Simulation summary

Crystal  Symmetry  System  Theory  Remark  Result
NaCuIn2Se4  Fmm2, #42  -  HSE06 hybrid DFT  -  E_onset (α = 10 μm⁻¹) 2.271 eV; reflectivity at 589 nm 23.49 %; index of refraction at 589 nm 2.826; extinction coefficient at 589 nm 0.368; index of refraction at 193 nm 2.327; extinction coefficient at 193 nm 1.585
Mn3MoO6  R-3, #148  -  r2SCAN meta-GGA  -  E_onset (α = 10 μm⁻¹) 0.599 eV; index of refraction at 193 nm 2.122
Ga4AlP2As3  Imm2  +2.4% biaxial strain in the (010) plane, other dimensions held  HSE06 hybrid DFT  -  E_onset (α = 10 μm⁻¹) 2.632 eV; reflectivity at 589 nm 31.22 %; index of refraction at 589 nm 3.532; index of refraction at 193 nm 1.786; extinction coefficient at 193 nm 2.848
InAl3BP5  R3m  on the lattice of InAl3BAs5  HSE06 hybrid DFT  -  E_onset (α = 10 μm⁻¹) 2.938 eV; reflectivity at 589 nm 26.58 %; index of refraction at 589 nm 3.124; extinction coefficient at 589 nm 0.111; index of refraction at 193 nm 1.864; extinction coefficient at 193 nm 2.921
ScAlTa2O8  P2  on the lattice of LuAlTa2O8  HSE06 hybrid DFT  -  E_onset (α = 10 μm⁻¹) 5.727 eV; reflectivity at 589 nm 13.57 %; index of refraction at 589 nm 2.167; extinction coefficient at 589 nm 0.000; index of refraction at 193 nm 3.072; extinction coefficient at 193 nm 0.962
Mg2SnSiAs4  I-4, #82  -1% biaxial strain parallel to (100)  HSE06 hybrid DFT  -  E_onset (α = 10 μm⁻¹) 2.678 eV; reflectivity at 589 nm 29.87 %; index of refraction at 589 nm 3.409; extinction coefficient at 589 nm 0.073; index of refraction at 193 nm 1.797; extinction coefficient at 193 nm 2.388
Ca4HfPtO8  P2/m, #10  -  r2SCAN meta-GGA  -  E_onset (α = 10 μm⁻¹) 3.708 eV; reflectivity at 589 nm 14.33 %; index of refraction at 589 nm 2.218; extinction coefficient at 589 nm 0.029; index of refraction at 193 nm 2.152
magnesium aluminate spinel  -  under uniaxial strain of -1.5% in the [111] direction  r2SCAN meta-GGA  doubtful: the k-mesh, or the interpolation on it, may be too coarse  E_onset (α = 10 μm⁻¹) 6.821 eV